* La2Ni2In in #55, r2SCAN-optimized geometry with lattice parameters c < a < b: r2SCAN + spin-orbit coupling specific Sharvin conductance, (001) plane 0.426 ×10¹⁵ S/m², specific Sharvin conductance, (100) plane 0.248 ×10¹⁵ S/m², specific Sharvin conductance, (010) plane 0.293 ×10¹⁵ S/m², specific Sharvin conductance, (110) plane 0.265 ×10¹⁵ S/m², specific Sharvin conductance, (101) plane 0.398 ×10¹⁵ S/m², specific Sharvin conductance, (011) plane 0.424 ×10¹⁵ S/m²
* beta-tungsten monoboride, r2SCAN-optimized geometry with lattice parameters c < a < b: LAK specific Sharvin conductance, (111) plane 1.04 ×10¹⁵ S/m²